At the HSE06 + SOC level, valence-band holes in C₃Ca₂Na₂O₉ (space group Amm2, No. 38) shows a Seebeck coefficient (1e+18 cm⁻³ doping, 300 K) of 646 μV/K, a Seebeck coefficient (1e+19 cm⁻³ doping, 300 K) of 448 μV/K, a Seebeck coefficient (1e+20 cm⁻³ doping, 300 K) of 255 μV/K and a Seebeck coefficient (1e+21 cm⁻³ doping, 300 K) of 94 μV/K.
According to DFT (r2SCAN), C₂NiSr (space group Amm2, No. 38) has an average on-site force constant of Sr of 105 N/m, an average on-site force constant of Ni of 184 N/m and an average on-site force constant of C of 380 N/m.